DFT results

| Formula | Case | Theory | Remark | Lower bound on log10 of the ratio of uptake rates, Cu(111) to HfO2, at 150 °C | Upper limit of the log10 uptake-rate ratio Cu(111)/HfO2 at 150 °C |
|---|---|---|---|---|---|
| bare Cu(111) as against amorphous HfO2 with 6.7 × 10¹⁴ OH/cm² | initial uptake of tetrakis(tert-butoxo)hafnium after the inhibitor trimethoxy(propyl)silane (100 Pa; a layer with a one-molecule gap in each cell wherever it stays), precursor at 10 Pa | transition-state theory on optB88-vdW//r2SCAN+rVV10 (no better than guessing on published processes) | r2SCAN+rVV10 missed its lab check on sticking probabilities; first steps on ideal surfaces, not a film's selectivity; one patch of a glass that a learned potential made; the limits are for a further step that takes 1 s or no time; this approach missed its lab check on selectivity | -0.5 | 6.3 |